## ZnAl2O4 spinel [Fd-3m], As substituting for Zn, 1 in 4
HSE06 results
substitutional energy: 5.4 eV

## wurtzite magnesium telluride, titanium substitutional on magnesium, on 1 of 24 sublattice sites
LDA results
remark: doubtful: it includes the strain energy of another functional's geometry
substitutional energy: 2.2 eV

## tetragonal Hf4Mn [I4/m], titanium substitutional on hafnium, on 1 of 20 sublattice sites
MACE-MPA-0 (machine-learned potential) results
substitutional energy: 0.0 eV

## trigonal SnGeSi4 [P-3m1], indium substitutional on tin, on 1 of 6 sublattice sites
LDA results
remark: doubtful: it includes the strain energy of another functional's geometry
substitutional energy: 0.3 eV

## NiAs-type scandium monotelluride, manganese substitutional on scandium, on 1 of 18 sublattice sites
HSE06 results
remark: doubtful
substitutional energy: 1.3 eV

## tetragonal MnFe2Ni [P4mm], copper substitutional on nickel, on 1 of 9 sublattice sites
SevenNet-l3i5 (machine-learned potential) results
substitutional energy: 0.2 eV

## rhombohedral K3LaBr6 [R-3], strontium substitutional on potassium (site 1 of 2), on 1 of 12 sublattice sites
r2SCAN results
substitutional energy: 0.8 eV

## L12 MnNi3, cadmium substitutional on manganese, on 1 of 8 sublattice sites
GAM results
remark: doubtful: it includes the strain energy of another functional's geometry
substitutional energy: 1.5 eV

## fluorite-type PtSn2 [Fm-3m], Ni substituting for Pt, 1 in 8
SevenNet-l3i5 (machine-learned potential) results
substitutional energy: 0.8 eV

## cubic MgCo [Fd-3m], copper substitutional on cobalt (site 1 of 2), on 1 of 12 sublattice sites
r2SCAN results
remark: doubtful: the cells may differ in a second way, such as a distortion that only some of them made, so their differences needn't come from the stated change
substitutional energy: 0.0 eV

## orthorhombic LaYAuSi3 [Fmmm], copper substitutional on gold, on 1 of 4 sublattice sites
PET-OMAD-S (machine-learned potential) results
substitutional energy: 0.5 eV

## MgIn2Ga9 [P4/mmm], Ge substituting for In, 1 in 8
HSE06 results
remark: doubtful: it includes the strain energy of another functional's geometry
substitutional energy: 0.4 eV

## tetragonal Ca2Zn2In [P4/mbm], lead substitutional on indium, on 1 of 6 sublattice sites
LDA results
remark: doubtful: it includes the strain energy of another functional's geometry
substitutional energy: -0.1 eV

## rock-salt zirconium carbide, rhodium substitutional on zirconium, on 1 of 16 sublattice sites
r2SCAN results
substitutional energy: 4.7 eV

## MgHg3Te4 [P-43m], Ag substituting for Hg, 1 in 12
PBEsol results
substitutional energy: 0.6 eV

## soluble anhydrite (calcium sulfate) [P6422], selenium substitutional on sulfur, on 1 of 6 sublattice sites
r2SCAN results
substitutional energy: 3.6 eV